Simulation summary

CoNiAlSi2 in P3m1
functional: r²SCAN
incompressibility: 191 GPa

Fe$_{26}$Pt$_{3}$ in R$\bar{3}$m, #166
functional: r²SCAN
incompressibility: 185 GPa

Y$_{2}$V$_{2}$Si$_{3}$O$_{12}$ in I4$_{1}$/acd, #142
functional: r2SCAN+U
incompressibility: 164 GPa

CdPtO2(OH)2 in C2/c
functional: r2SCAN+rVV10
incompressibility: 100 GPa